First-principles data

DD-PBE0 on HSE06 geometries gives Ga on As's site next to S on As's site in zinc-blende GaAs in F-43m (charge +1, spin 1, about Cs symmetry, nucleus: As with 4 Ga at 2.45 to 2.49 Å, 3.94 Å from the atom with the most spin, mean of 2 alike) (remark: the ground state is unsure; the isotropic part lacks core polarization) an isotropic ⁷⁵As hyperfine coupling a of 17.8 MHz and an axial ⁷⁵As hyperfine coupling b (A∥ = a + 2b) of 11.9 MHz.